Computed values

[HSE] C_3≡C• dangling bond near the interface of SiO2 on diamond(111), 0.9 Å into the diamond from interface 1 (remark: one site in one model; this method failed its lab check on Si and SiC): vertical level above valence band of diamond (charge 0 to -1) = 3.54 eV, relaxation energy after the vertical transition (charge 0 to -1) = 0.32 eV, vertical level above valence band of diamond (charge -1 to 0) = 2.85 eV, relaxation energy after the vertical transition (charge -1 to 0) = 0.36 eV, mass-weighted displacement ΔQ between the charge states (0/-1) = 0.7 amu^½ Å